Computed values

An O atom (neighbours Ga at 1.83 Å (which has 4 O), Zn at 1.87 Å (4 O), Zn at 1.93 Å (4 O)) in amorphous In-Ga-Zn oxide (In:Ga:Zn = 1:1:2) (defect-free, quenched sample 4, 1 eV broadening, energy scale calibrated to ZnO's measured peak) was studied in r2SCAN with a full core hole (remark: not checked against measurements; a learned potential made the glass), where its maximum cross-section σ_max of the 1st of 2 O K-edge absorption peaks equals 1.17 Mb and its X-ray absorption cross-section σ at the 2nd of 2 O K-edge peaks equals 0.58 Mb. An O atom (neighbours Ga at 1.82 Å (which has 4 O), Zn at 1.96 Å (4 O), Zn at 1.98 Å (4 O)) in a-InGaZnO (In:Ga:Zn = 1:1:4) (pristine, quenched model 1, 1 eV broadening, energies calibrated against the measured ZnO peak) was studied in r2SCAN with a full core hole (remark: not checked against measurements; a learned potential made the glass), where its maximum cross-section σ_max of the 1st of 3 O K-edge absorption peaks equals 1.05 Mb, its X-ray absorption cross-section σ at the 2nd of 3 O K-edge peaks equals 1.02 Mb and its O K-edge NEXAFS cross section at the 3rd of 3 maxima equals 0.42 Mb. An O atom (neighbours Ga at 1.83 Å (which has 4 O), Zn at 1.99 Å (4 O), Zn at 2.08 Å (5 O), Ga at 2.21 Å (5 O)) in a-InGaZnO (In:Ga:Zn = 1:3:6) (pristine, quenched model 2, 1 eV broadening, energies calibrated against the measured ZnO peak) was studied in r2SCAN with half a core hole (remark: not checked against measurements; a learned potential made the glass), where its maximum cross-section σ_max of the 1st of 3 O K-edge absorption peaks equals 1.30 Mb, its X-ray absorption cross-section σ at the 2nd of 3 O K-edge peaks equals 0.83 Mb and its O K-edge NEXAFS cross section at the 3rd of 3 maxima equals 0.53 Mb. An O atom (neighbours Ga at 1.90 Å (which has 5 O), In at 2.09 Å (6 O), In at 2.14 Å (6 O)) in a-InGaZnO (In:Ga:Zn = 5:1:3) (pristine, quenched model 3, 1 eV broadening, energies calibrated against the measured ZnO peak) was studied in r2SCAN with half a core hole (remark: not checked against measurements; a learned potential made the glass), where its maximum cross-section σ_max of the 1st of 2 O K-edge absorption peaks equals 1.23 Mb and its X-ray absorption cross-section σ at the 2nd of 2 O K-edge peaks equals 0.68 Mb. An O atom (neighbours Ga at 1.80 Å (which has 4 O), Zn at 1.90 Å (4 O), Zn at 1.95 Å (4 O)) in amorphous InGaZnO4 (defect-free, quenched sample 2, 1 eV broadening, energy scale calibrated to ZnO's measured peak) was studied in LAK with a full core hole on r2SCAN geometries (remark: not checked against measurements; a learned potential made the glass), where its O K-edge XANES peak cross-section (only peak) equals 1.14 Mb. An O atom (of a hydroxyl; neighbours Zn at 2.00 Å (which has 4 O), Zn at 2.06 Å (4 O), In at 2.26 Å (5 O); H at 1.000 Å; 1.0 Å from the defect) at interstitial H (charge +1; as a hydroxyl; nearest metals Zn at 2.5 Å, In at 2.5 Å, Ga at 2.5 Å, Zn at 2.6 Å and In at 2.7 Å) in a-InGaZnO (In:Ga:Zn = 1:3:2) (1 eV broadening, energies calibrated against the measured ZnO peak) was studied in LAK with a full core hole on r2SCAN geometries (remark: not checked against measurements; a learned potential made the glass), where its maximum cross-section σ_max of the 1st of 3 O K-edge absorption peaks equals 0.72 Mb, its X-ray absorption cross-section σ at the 2nd of 3 O K-edge peaks equals 0.78 Mb and its O K-edge NEXAFS cross section at the 3rd of 3 maxima equals 1.39 Mb. An O atom (neighbours Zn at 2.08 Å (which has 5 O), Zn at 2.09 Å (5 O), In at 2.10 Å (5 O), In at 2.12 Å (5 O)) in non-crystalline In-Zn oxide of metal composition In:Zn = 1:3 (pristine, quenched model 2, 1 eV broadening, energies calibrated against the measured ZnO peak) was studied in r2SCAN with half a core hole (remark: not checked against measurements; a learned potential made the glass), where its maximum cross-section σ_max of the 1st of 2 O K-edge absorption peaks equals 0.75 Mb and its X-ray absorption cross-section σ at the 2nd of 2 O K-edge peaks equals 1.14 Mb. An O atom (neighbours Zn at 1.98 Å (which has 5 O), Zn at 2.05 Å (5 O), In at 2.08 Å (5 O), In at 2.46 Å (6 O)) in a-InGaZnO (In:Ga:Zn = 3:1:1) (pristine, quenched model 1, 1 eV broadening, energies calibrated against the measured ZnO peak) was studied in r2SCAN with a full core hole (remark: not checked against measurements; a learned potential made the glass), where its maximum cross-section σ_max of the 1st of 3 O K-edge absorption peaks equals 1.04 Mb, its X-ray absorption cross-section σ at the 2nd of 3 O K-edge peaks equals 0.58 Mb and its O K-edge NEXAFS cross section at the 3rd of 3 maxima equals 0.41 Mb. Within r2SCAN with a full core hole, an O atom (of a hydroxyl; neighbours In at 2.16 Å (which has 6 O), In at 2.16 Å (6 O), Zn at 2.39 Å (5 O); H at 0.985 Å; 0.98 Å from the defect) at interstitial H (charge +1; as a hydroxyl; nearest metals Zn at 2.2 Å, In at 2.5 Å, In at 2.6 Å, In at 2.7 Å and In at 2.9 Å) in a-InGaZnO (In:Ga:Zn = 10:1:1) (1 eV broadening, energies calibrated against the measured ZnO peak) (remark: not checked against measurements; a learned potential made the glass) is found to have a maximum cross-section σ_max of the 1st of 2 O K-edge absorption peaks of 1.26 Mb and a X-ray absorption cross-section σ at the 2nd of 2 O K-edge peaks of 0.79 Mb. Within r2SCAN with half a core hole, an O atom (of a hydroxyl; neighbours Ga at 2.12 Å (which has 6 O), In at 2.18 Å (6 O), In at 2.33 Å (6 O); H at 0.978 Å; 0.98 Å from the defect) at interstitial H (charge +1; as a hydroxyl; nearest metals In at 2.6 Å, In at 2.8 Å, Ga at 2.8 Å, In at 2.9 Å and Ga at 3.1 Å) in a-InGaZnO (In:Ga:Zn = 2:1:1) (1 eV broadening, energies calibrated against the measured ZnO peak) (remark: not checked against measurements; a learned potential made the glass) is found to have a maximum cross-section σ_max of the 1st of 2 O K-edge absorption peaks of 1.04 Mb and a X-ray absorption cross-section σ at the 2nd of 2 O K-edge peaks of 0.97 Mb. An O atom (neighbours Ga at 1.82 Å (which has 4 O), Ga at 1.83 Å (4 O), In at 2.20 Å (6 O)) in amorphous In-Ga-Zn oxide (In:Ga:Zn = 4:2:3) (defect-free, quenched sample 3, 1 eV broadening, energy scale calibrated to ZnO's measured peak) was studied in r2SCAN with a full core hole (remark: not checked against measurements; a learned potential made the glass), where its maximum cross-section σ_max of the 1st of 3 O K-edge absorption peaks equals 1.16 Mb, its X-ray absorption cross-section σ at the 2nd of 3 O K-edge peaks equals 0.86 Mb and its O K-edge NEXAFS cross section at the 3rd of 3 maxima equals 0.41 Mb. An O atom (neighbours Zn at 1.95 Å (which has 5 O), Zn at 2.02 Å (4 O), In at 2.16 Å (4 O), In at 2.17 Å (5 O)) in non-crystalline In-Zn oxide of metal composition In:Zn = 1:1 (pristine, quenched model 2, 1 eV broadening, energies calibrated against the measured ZnO peak) was studied in LAK with a full core hole on r2SCAN geometries (remark: not checked against measurements; a learned potential made the glass), where its maximum cross-section σ_max of the 1st of 3 O K-edge absorption peaks equals 0.82 Mb, its X-ray absorption cross-section σ at the 2nd of 3 O K-edge peaks equals 0.96 Mb and its O K-edge NEXAFS cross section at the 3rd of 3 maxima equals 0.41 Mb.